With PET-OMat-S (machine-learned potential), we obtain for ordered La4WTe2Se0.5S0.5 (space group C2/m, no. 12) (constrained to the La8Sb2Te4SeS lattice) a bulk modulus B of 47 GPa.
With MACE-MPA-0 (machine-learned potential), we obtain for Nb2CrAg (space group P4/mmm, no. 123) (remark: doubtful: the cell is unstable against strain in DFT) a bulk modulus B of 126 GPa.
With GGA-PBEsol, we obtain for Fe5GaPb2 (space group I4/mmm, no. 139) a bulk modulus B of 121 GPa.
Calculations on HfTaSi4C6 (space group Cm) with MACE-MPA-0 (machine-learned potential) yield a bulk modulus B of 159 GPa.
Calculations on LaReIn5 (space group P4/mmm) with MACE-MPA-0 (machine-learned potential) yield a bulk modulus B of 65 GPa.
With GGA-PBEsol, we obtain for In3Y4Fe2 (space group P2/m) a bulk modulus B of 67 GPa.
Calculations on Sr5Ga5Si (space group P-6m2, no. 187) with PET-MAD-S 1.6 (machine-learned potential) yield a bulk modulus B of 39 GPa.
With r²SCAN, we obtain for RuAuP (space group F-43m, no. 216) a bulk modulus B of 196 GPa.
Calculations on Ga4Al2N5Sb (space group Cm, no. 8) with PET-OMAD-S (machine-learned potential) (remark: doubtful: it relaxed to a cell whose proportions differ from the given one's by over 8%) yield a bulk modulus B of 135 GPa.
Calculations on CoRh6Pd (space group P4/mmm, no. 123) with GGA-PBEsol yield a bulk modulus B of 268 GPa.
Calculations on Sc2InS (space group R-3m, no. 166) with DFT-LDA yield a bulk modulus B of 90 GPa.
With MACE-MPA-0 (machine-learned potential), we obtain for Zr2FeIn3 (space group P63/mmc) (on the lattice of Zr2FeAl3) a bulk modulus B of 251 GPa.
Calculations on ordered GaTe0.25Se0.25S0.5 (space group P1, no. 1) with SevenNet-0+D3(BJ) (machine-learned potential) yield a bulk modulus B of 25 GPa.
Calculations on NbCu3 (space group Fm-3m, no. 225) with GGA-PBEsol yield a bulk modulus B of 183 GPa.
Calculations on AuRhSe2 (space group P63/mmc, no. 194) with GGA-PBEsol yield a bulk modulus B of 96 GPa.
Calculations on Mo4S2Te3Se3 (space group Pm) with r²SCAN+rVV10 yield a bulk modulus B of 48 GPa.
Calculations on BaCaCdP2 (space group Cmc21, no. 36) with PET-OMat-S (machine-learned potential) yield a bulk modulus B of 44 GPa.
Calculations on Sc2O2Se (space group Immm, no. 71) with MACE-MPA-0 (machine-learned potential) yield a bulk modulus B of 90 GPa.
Calculations on ordered WMo2Al0.5Ga0.5 (space group P1, no. 1) with SevenNet-0 (machine-learned potential) yield a bulk modulus B of 254 GPa.
Calculations on BaLuLiTe3 (space group P21/m, no. 11) with PET-MAD-S 1.6+D3(BJ) (machine-learned potential) yield a bulk modulus B of 36 GPa.
Calculations on PbGe7 (space group P-4m2, no. 115) with r²SCAN yield a bulk modulus B of 61 GPa.
With PET-OMAD-S (machine-learned potential), we obtain for GaBN2 (space group R3m, no. 160) a bulk modulus B of 242 GPa.
Calculations on ordered NaBa0.5Sr0.5BO3 (space group C2/m, no. 12) (C2/m-ordered, unlike-pair fraction 60%) with SevenNet-l3i5 (machine-learned potential) yield a bulk modulus B of 66 GPa.
With PET-MAD-S 1.6 (machine-learned potential), we obtain for Ca2AgBiSe4 (space group P2/m, no. 10) a bulk modulus B of 55 GPa.